Simulation summary

When the reaction Ru(acac)2(CO)* → Ru(acac)2* + CO* on Ru(0001) (acac: acetylacetonate) is calculated with harmonic transition-state theory on r2SCAN+rVV10//rev-vdW-DF2 (remark: the same calculation in rev-vdW-DF2 missed its lab check on barriers), the log10 of the forward rate constant in s⁻¹ at 200 °C is 6.6, the log10 of the forward rate constant in s⁻¹ at 300 °C is 7.8, the log10 of the forward rate constant in s⁻¹ at 400 °C is 8.6 and the log10 of the reverse rate constant in s⁻¹ at 300 °C, per site at unit coverages is 8.2.

When MgIn (P4/mmm, No. 123) is calculated with r2SCAN (remark: not checked against measurements), the SF, summed over both spins is 37.9 Å⁻², the ⟨vF⟩ is 15.3 ×10⁵ m/s and the DOS at EF is 0.364 states/(eV atom).

We ran r2SCAN on HSE06 geometries on a Li–H defect pair (Li_Zn–H_i) in InGaZnO4 (P2/m, No. 10) (Ga and Zn ordered in rows, charge +1, spin 1/2, about C1 symmetry, nucleus: Ga with 5 O at 1.85 to 2.11 Å, 1.97 Å from the atom with the most spin) and found that its nuclear quadrupole coupling constant (NQCC) of gallium-69 is 18.8 MHz and its spin-up minus spin-down electron count in the atom's Voronoi cell is -0.009 electrons.

When the niobium–tin neutral-atom pair in isolation (lowest electronic state found, positive if the Sn end is positive) is calculated with scalar-relativistic r2SCAN, the electric dipole moment at an internuclear distance of 2.4 Å is -2.67 D.

We ran r2SCAN+rVV10//rev-vdW-DF2 on the carbon-depositing step CHC* → CH* + C* on mixed aluminum/nickel-terminated NiAl(110) (remark: not checked against measurements) and found that its ΔE of reaction with adsorbates at infinite separation is 0.29 eV.

When Au substituted at the Ru position in non-crystalline Ru37Ta37N26 (mean over sites) is calculated with PBEsol on r2SCAN geometries (remark: not checked against measurements; a learned potential made the glass; only 1 site gave a value; sites were chosen for an easy hop of the host's atom), the vacancy exchange barrier with a neighboring Ru vacancy is 0.25 eV and the Ea(vacancy hop) − Ea(Ru self-hop), from barrier difference minus vacancy binding is -0.62 eV.

When AlH3F on Al-terminated Al3Ti(110) is calculated with r2SCAN+rVV10//rev-vdW-DF2 (remark: the same calculation in rev-vdW-DF2 missed its lab check; some starts fell apart, so it may be short-lived), the formation energy referenced to solid Al and gas-phase HF and H2 is -2.52 eV.

We ran HSE06 on Mn_i migration in m-ZrO2 (path: the lowest for long-range travel along one line, charge +3) (remark: a rival form or path lies close; not checked against measurements) and found that its ΔVm (> 0 if the migration barrier rises under compression) is 6.4 Å3.

We ran transition-state theory on r2SCAN+rVV10 on the reaction Ta-O + HF → Ta-F + H-O of one molecule with one Ta-O bond in amorphous Ta2O5 (at one 2.01 Å bond picked for a low transition state, with the attacked Ta bonded to 5 O, and the leaving O to 3 Ta at angles of 100° and 141° to the bond) (remark: not checked against measurements; a learned potential made the glass; the attacked bond doesn't fully break; no tunnelling or back reaction) and found that its decadic logarithm of the kinetic prefactor in s⁻¹ with the zero-point vibrational term at 25 °C is 13.4, its decadic logarithm of the kinetic prefactor in s⁻¹ with the zero-point vibrational term at 400 °C is 13.0 and its decadic logarithm of the kinetic prefactor in s⁻¹ with the zero-point vibrational term at 900 °C is 12.9.

When the etch step *MoO2F + *F → MoO2F2(g) (the Mo is an adatom, and takes F from the terrace) on Mo(110) with 8.0 F per nm² on its terrace (1.12 nm² cell) is calculated with rev-vdW-DF2//r2SCAN+rVV10 (remark: not checked against measurements), the overall reaction energy to the desorbed products is 3.37 eV, the ΔEr for forming the adsorbed products, before they desorb is 0.53 eV, the E_des(product) is 2.85 eV, the E_rxn to the adsorbed product (lowest-energy configuration found) is 0.17 eV and the desorption energy of the gaseous product relative to its most stable adsorbed state found is 3.20 eV.

We ran r2SCAN + transition-state theory with a kT/h prefactor on an O vacancy near the interface of amorphous SiO2 on amorphous InGaZnO4 (5.9 Å into the amorphous SiO2 from interface 2, total charge 0, reaction: Si-Si + HF → Si-F + H-Si) (remark: one path at one site in one model; may include a change elsewhere in the stack; the reactants have a lower arrangement; not checked against measurements) and found that its log10 of the zero-point-energy-corrected forward reaction frequency in Hz (s⁻¹) at 125 °C is -4.9 and its log10 of the zero-point-energy-corrected forward reaction frequency in Hz (s⁻¹) at 400 °C is 2.6.

We ran PBEsol on HSE06 geometries on C substituting for O (C_O) in ZnO (charge +1, spin 3/2, about C3v symmetry, nucleus: Zn with 3 O at 1.93 Å and 1 C at 2.17 Å, 2.17 Å from the atom with the most spin) (remark: this charge is never the stable one; the isotropic part lacks core polarization) and found that its isotropic hyperfine coupling constant of ⁶⁷Zn is 0.37 MHz and its ⁶⁷Zn dipolar hyperfine coupling T (A∥ = a_iso + 2T) is 4.34 MHz.

We ran ωB97X-D3(BJ) on the product complex (PC) for the ligand exchange TaI5(g) + Zn(C2H5)2(g) → Ta(C2H5)I4(g) + Zn(C2H5)I(g) (singlet) and found that its r(Zn–I) for the bond made in the reaction is 2.66 Å and its Zn-I MBO (bond formed on reaction) is 0.48.

We ran HSEsol on Mg substituting for Al (Mg_Al) in θ-Al2O3 (C2/m, No. 12) (in its lowest form at each charge) (remark: not checked against measurements) and found that its (0/+) thermodynamic transition level above the valence band edge is 0.11 eV, its pressure coefficient of ε(+1/0) − EV is -7 meV/GPa and its pressure coefficient of EC − ε(+1/0) is 52 meV/GPa.

When the aqueous cleavage of the Ti-O bond of Ti(OH)3-OTi(OH)3 (a cluster model of TiO2) by HF (3 further explicit waters, etchant at 1 mol/L, a path on which the metal first binds the new group) is calculated with ωB97M-V/C-PCM//B3LYP-D4 (remark: this method missed its lab check; in ωB97M-V/SMD it lies below a neighboring minimum, so is no barrier from that side; includes the metal's uptake of water; the metal may hold too few waters; forms with a further bridge, which can be much lower, were left out), the ΔG at 25 °C from the separated reactants to the first transition state (Ti–F bond formation with hydrogen transfer) is 19.6 kJ/mol.

We ran r2SCAN-D4//ωB97X-D3(BJ) on the gas-phase ion-pair formation e⁻ + Ga(SMe)3 → Ga(SMe)2⁺ + SMe⁻ + e⁻ (remark: not checked against measurements) and found that its thermochemical threshold at 0 K is 8.31 eV.

We ran PBE0-D3(BJ)//ωB97X-D3(BJ) on the gas-phase ion-pair formation e⁻ + Zn(NMe2) → Zn⁺ + NMe2⁻ + e⁻ (remark: not checked against measurements) and found that its thermochemical threshold at 0 K is 9.26 eV.

When one W atom on suspended single-layer 1H-MoTe2 with two vertically aligned Te vacancies, one per face is calculated with rev-vdW-DF2 on r2SCAN+rVV10 geometries (remark: the same calculation in r2SCAN+rVV10 missed its lab check; the top is a crossing of two electronic states), the saddle-point energy for passing through, measured from the free-atom limit is -5.73 eV and the transition-state energy for passing through the sheet, relative to an adatom on the pristine sheet is -3.97 eV.

When the hcp Ru(0001) / one sheet of h-BN / hcp Ru(0001) junction (listed from the bottom up, matched at 13:16:13 surface cells, strained by up to 1.4%, each crystal's close-packed rows turned from the last one's by 14° then 14°, taking the sheet's zigzag rows) is calculated with r2SCAN+rVV10 (remark: an idealized interface; a layer is distorted or partly rebuilt), the interlayer spacing (between the h-BN and the upper Ru) is 2.71 Å, the shortest B-Ru distance (between the h-BN and the upper Ru) is 2.27 Å and the shortest N-Ru distance (between the h-BN and the upper Ru) is 2.24 Å.

We ran scalar-relativistic r2SCAN on the zinc–thallium neutral-atom pair in isolation (lowest electronic state found, relative to the separate atoms) (remark: not checked against measurements) and found that its V(r = 0.8 Å) is 518.0 eV, its V(r = 0.9 Å) is 321.7 eV and its V(r = 1 Å) is 204.6 eV.

We ran HSE06-D3(BJ)//r2SCAN+rVV10 on the etch step *GeF2 + HF(g) → *GeF2-F + H (on 1 O) (HF splitting its H-F bond) on fluorinated rutile GeO2(110), with 5.6 terminal F and 5.6 bridging F per nm² (at a site with one Ge that starts bonded to O at 1.84, O at 1.84, O at 1.86, O at 1.86, F at 1.92 and F at 1.92 Å, 1.07 nm² cell) (remark: not checked against measurements; other bonds change too; sensitive to the slab's thickness; the product isn't quite the equation's) and found that its Ea,rev is 0.47 eV.

When an In atom (bonded to 6 O at 2.06 to 2.37 Å) in amorphous In-Ga-Zn-O (In:Ga:Zn = 3:1:1) (defect-free, quenched sample 2) is calculated with r2SCAN with semicore states (remark: such values missed their lab check, which had only other elements; a learned potential made the glass), the C_Q(¹¹⁵In) is -326 MHz.

We ran PBEsol on wz-Ga0.75Sc0.25N containing compensating V_cation (2.08% of cation sites) and V_N (2.08% of N sites) (stress-free, one quasi-random Ga35Sc12N47 cell, uniform polarization reversal through the layered hexagonal structure) and found that its spontaneous polarisation along c, taken as half the switched charge is 112.7 μC cm⁻².

When an In atom (bonded to 5 O; 3.90 Å from the defect) at an O vacancy (charge 0; the missing O was bonded to 1 In, 1 Ga and 2 Zn; nearest metals Zn at 1.5 Å, Ga at 1.7 Å, In at 1.9 Å, Zn at 2.6 Å and Zn at 3.6 Å) in amorphous In-Ga-Zn-O (In:Ga:Zn = 2:1:2) is calculated with LAK on r2SCAN geometries (remark: such values missed their lab check, which had only other elements; a learned potential made the glass; the sign means little, as η is near 1), the C_Q(¹¹⁵In) is 155 MHz.

When gaseous ZnMe(CH2SiMe3)⁺ (doublet, cation of: methyl(trimethylsilylmethyl)zinc) is calculated with ωB97X-D3(BJ), the ZPE correction is 4.675 eV.

When P substituting for Al (P_Al) in AlN (charge -2, P relaxed off the site, no free-carrier scattering, 1e20 defects/cm³, averaged over directions) is calculated with HSE06 (partly with r2SCAN force constants) + T-matrix and Boltzmann transport (remark: the same calculation in r2SCAN missed its lab check on dopants that give free carriers), the κ_lat at room temperature with the defects modeled as pure mass disorder is 334 W/m-K.

We ran HSE06 on r2SCAN geometries on an O atom (bonded to 1 In and 2 Ga; 3.45 Å from the defect) at an O vacancy holding one H (charge +1; as H on metal; the missing O was bonded to 2 In and 2 Ga; nearest metals Ga at 1.8 Å, Ga at 2.2 Å, In at 2.3 Å, In at 2.7 Å and Ga at 3.5 Å) in amorphous indium gallium oxide with an atomic In:Ga ratio of 1:2 (remark: such values missed their lab check; a learned potential made the glass; includes a lasting rearrangement of the glass) and found that its ¹⁷O quadrupole coupling constant (C_Q) is 5.97 MHz.

We ran ωB97M-V//ωB97X-D3(BJ) on the gas-phase dissociative ionization e⁻ + HfF4(OMe2) → HfF4 + Me2O⁺ + 2 e⁻ (remark: not checked against measurements) and found that its thermochemical threshold at 0 K is 10.66 eV.

We ran rev-vdW-DF2 on the bond-breaking step that turns adsorbed AlCl2F into adsorbed AlClF plus chlorine adatom on Al/Ir-terminated IrAl(110) (remark: this method missed its lab check) and found that its transition-state energy relative to the adsorbed reactant is 0.35 eV and its transition-state level on the energy profile, with the gas-phase reactant as zero is -1.86 eV.

We ran harmonic transition-state theory on r2SCAN+rVV10//rev-vdW-DF2 on CCCCC dissociation into CCC and C2 on the Si-terminated (011) surface of PtSi (lattice axes b < a < c) (remark: the same calculation in rev-vdW-DF2 missed its lab check on barriers; the surface itself rearranges; a much lower path may exist) and found that its log10 of the reverse rate constant in s⁻¹ at 300 °C, per site at unit coverages is -0.8.

When *SiCl2F → *SiClF + *Cl on CoSi2(111) (Si-terminated) is calculated with RPBE//rev-vdW-DF2 (remark: not checked against measurements), the ΔE of reaction with adsorbates at infinite separation is 0.19 eV.

When the vanadium–manganese neutral-atom pair in isolation (lowest electronic state found, classical scattering by the repulsive part of the potential, Mn striking V at rest, by laboratory energy) is calculated with scalar-relativistic r2SCAN (remark: not checked against measurements), the cross-section for nuclear stopping at an energy of 208 eV is 285 eV Å², the cross-section for nuclear stopping at an energy of 624 eV is 545 eV Å², the cross-section for nuclear stopping at an energy of 2078 eV is 1020 eV Å² and the cross-section for nuclear stopping at an energy of 6235 eV is 1550 eV Å².